First-principles data

crystal & symmetry & theory & result \\
\hline
NaKTl$_{2}$Br$_{4}$ & Cmmm & DFT-r2SCAN & K–neighbour distance averaged over the 6 closest atoms 3.387 Å \\
K$_{2}$CaPbO$_{4}$ & P2/m & DFT-r2SCAN & K–neighbour distance averaged over the 6 closest atoms 2.745 Å \\
KNa2SbS2Se2 & Fmm2 & DFT-r2SCAN & K–neighbour distance averaged over the 6 closest atoms 3.358 Å \\
KNa2N9 & C2/m & DFT-PBEsol & K–neighbour distance averaged over the 6 closest atoms 2.803 Å; Na–neighbour distance averaged over the 6 closest atoms 2.522 Å \\
KAgO$_{2}$ & C2/c & DFT-HSE06 & K–neighbour distance averaged over the 6 closest atoms 2.824 Å \\
K2ScBiTe4 & P2/m & DFT-r2SCAN & K–neighbour distance averaged over the 6 closest atoms 3.527 Å \\
KNa$_{2}$Sc$_{3}$Se$_{6}$ & Cm & DFT-r2SCAN & K–neighbour distance averaged over the 6 closest atoms 3.148 Å; Na–neighbour distance averaged over the 6 closest atoms 3.105 Å \\